DFT results

| Crystal | Space group | Case | Method | Remark | Result |
|---|---|---|---|---|---|
| MgZn5S4Te2 | P3m1 | neutral S vacancy (site 2 of 4), 36-atom cell | PBEsol | - | mean radial displacement of the defect's first coordination shell (positive outward) 0.002 angstrom; maximum atomic displacement in the host lattice 0.672 angstrom |
| Nb₃CN₂ | #187 | neutral vacant Nb site (next to 3 C and 3 N), supercell size: 24 atoms | PBEsol | - | mean radial displacement of the defect's first coordination shell (positive outward) 0.114 angstrom; maximum atomic displacement in the host lattice 0.137 angstrom |
| SnSi₅C₆ | #156 | neutral vacant Si site (site 4 of 5), supercell size: 48 atoms | PBEsol | - | mean radial displacement of the defect's first coordination shell (positive outward) 0.242 angstrom; maximum atomic displacement in the host lattice 0.367 angstrom |
| MoTiSe₂Te₂ | #156 | neutral vacant Ti site, supercell size: 24 atoms | rev-vdW-DF2 | - | mean radial displacement of the defect's first coordination shell (positive outward) 0.049 angstrom; maximum atomic displacement in the host lattice 0.142 angstrom |
| MoSeTe | #187 | neutral Se antisite on the Mo site (next to 6 Te), supercell size: 24 atoms | rev-vdW-DF2 | - | mean radial displacement of the defect's first coordination shell (positive outward) 0.256 angstrom; maximum atomic displacement in the host lattice 0.423 angstrom |
| SnSSe | R3m | neutral S-on-Sn antisite (site 1 of 2), 24-atom cell | PBEsol | - | mean radial displacement of the defect's first coordination shell (positive outward) -0.098 angstrom; maximum atomic displacement in the host lattice 0.153 angstrom |
| Ti₂SiGeO₈ | #71 | neutral vacant O site (next to 1 Ge, 1 Si and 1 Ti), supercell size: 36 atoms | r2SCAN | - | mean radial displacement of the defect's first coordination shell (positive outward) 0.010 angstrom; maximum atomic displacement in the host lattice 0.667 angstrom |
| HfSnTe4 | I-4 | neutral Hf vacancy, under -1.2% of biaxial strain in the (001) plane, 30-atom cell | PBE | - | mean radial displacement of the defect's first coordination shell (positive outward) -0.752 angstrom; maximum atomic displacement in the host lattice 1.049 angstrom |
| AlZnIr₄B₄ | #12 | neutral vacant B site (site 1 of 2), supercell size: 30 atoms | PBEsol | - | mean radial displacement of the defect's first coordination shell (positive outward) -0.012 angstrom; maximum atomic displacement in the host lattice 0.080 angstrom |
| NbTaVC₃ | #156 | neutral vacant vanadium site, supercell size: 24 atoms | r2SCAN | - | mean radial displacement of the defect's first coordination shell (positive outward) 0.054 angstrom; maximum atomic displacement in the host lattice 0.120 angstrom |
| PtIrMo₄Nb₂ | #6 | neutral Mo antisite on the Nb site (site 2 of 2), supercell size: 32 atoms | r2SCAN | - | mean radial displacement of the defect's first coordination shell (positive outward) -0.016 angstrom; maximum atomic displacement in the host lattice 0.087 angstrom |
| Ti₃Hf₃N₄O₆ | #8 | neutral Ti antisite on the Hf site (site 2 of 3), supercell size: 48 atoms | PBEsol | - | mean radial displacement of the defect's first coordination shell (positive outward) -0.070 angstrom; maximum atomic displacement in the host lattice 0.083 angstrom |
| Si3C | R-3m | neutral Si vacancy (next to 1 C), 32-atom cell | r2SCAN | doubtful: a label or description may not fit the structure that was computed | mean radial displacement of the defect's first coordination shell (positive outward) 0.180 angstrom |
| ZnHg₂Te₃ | #1 | neutral vacant Te site (site 3 of 6), supercell size: 24 atoms | r2SCAN | - | mean radial displacement of the defect's first coordination shell (positive outward) -0.130 angstrom; maximum atomic displacement in the host lattice 1.454 angstrom |
| WCs₄SeO₆ | #143 | neutral vacant Cs site (site 4 of 4), supercell size: 36 atoms | LDA | doubtful | mean radial displacement of the defect's first coordination shell (positive outward) 0.237 angstrom |
| AgTa₂ | #65 | neutral Ta antisite on the Ag site, supercell size: 36 atoms | r2SCAN | - | mean radial displacement of the defect's first coordination shell (positive outward) -0.001 angstrom; maximum atomic displacement in the host lattice 0.115 angstrom |